Ni3Fe6TeO15 (space group R3); r²SCAN+U; bulk modulus: 201 GPa
Fr4MnCl6 (space group R-3c); r²SCAN+U; bulk modulus: 14 GPa